Simulation summary

1. alpha-Al2O3 (R-3c, rhombohedral), silicon–hydrogen complex (Si_Al–H_i), charge -1, spin 1/2, about C3 symmetry, nucleus: Al with 6 O at 1.84 to 1.98 Å, 3.2 Å from the atom with the most spin, mean of 3 alike: r2SCAN on HSE06 geometries net spin on the atom (in its Voronoi cell) 0.003 electrons
2. Si, aluminum–vacancy pair (Al_Si–v_Si), charge -1, spin 1, about D3d symmetry, nucleus: Si with 4 Si at 2.34 to 2.36 Å, 2.35 Å from the atom with the most spin, mean of 12 alike: DD-PBE0 on HSE06 geometries (remark: the ground state is unsure) net spin on the atom (in its Voronoi cell) 0.021 electrons
3. 4H-SiC, carbon–vacancy complex (C_Si–v_Si), 4H polytype, charge -1, spin 3/2, on the hexagonal site of Si and the quasi-cubic site of Si, about Cs symmetry, nucleus: Si with 4 C at 1.87 to 1.92 Å, 1.88 Å from the atom with the most spin, mean of 2 alike: HSE06 net spin on the atom (in its Voronoi cell) 0.006 electrons, net s spin on the atom (in its PAW sphere) -0.004 electrons, net p spin on the atom (in its PAW sphere) -0.009 electrons, net d spin on the atom (in its PAW sphere) 0.010 electrons
4. α-quartz SiO2 (P3_221, trigonal), carbon substitutional on silicon, charge +1, spin 1/2, about C1 symmetry, nucleus: Si with 4 O at 1.61 to 1.62 Å, 3.49 Å from the atom with the most spin: PBEsol on HSE06 geometries net spin on the atom (in its Voronoi cell) 0.000 electrons
5. zinc-blende Si0.5Ge0.5 (F-43m, cubic), fluorine in an interstitial position, an ordered alloy, charge 0, spin 1/2, about Cs symmetry, nucleus: Ge with 4 Si at 2.38 to 2.41 Å, 3.26 Å from the atom with the most spin: r2SCAN on HSE06 geometries (remark: this charge is never the stable one) net spin on the atom (in its Voronoi cell) 0.013 electrons
6. β-Si3N4, silicon-on-nitrogen antisite, charge 0, spin 1/2, on the N site with 3 Si at a mean 1.73 Å, about C3h symmetry, nucleus: Si with 3 N at 1.72 to 1.73 Å and 1 Si at 2.12 Å, 2.12 Å from the atom with the most spin, mean of 3 alike: DD-PBE0 on HSE06 geometries (remark: this charge is never the stable one) net spin on the atom (in its Voronoi cell) 0.027 electrons
7. InGaZnO4 (P2/m), N on O's site next to Sn on Ga's site, Ga and Zn ordered in rows, charge +1, spin 1/2, on the O site with 2 Ga and 2 Zn at a mean 2.03 Å, about C1 symmetry, nucleus: Zn with 4 O at 1.93 to 2.04 Å, 2.52 Å from the atom with the most spin: PBEsol on HSE06 geometries net spin on the atom (in its Voronoi cell) 0.030 electrons
8. AlN, silicon substitutional on nitrogen, charge 0, spin 1/2, about C1 symmetry, nucleus: Si with 4 Al at 2.22 to 2.27 Å, part of the defect and with the most spin: PBEsol on HSE06 geometries net spin on the atom (in its Voronoi cell) 0.436 electrons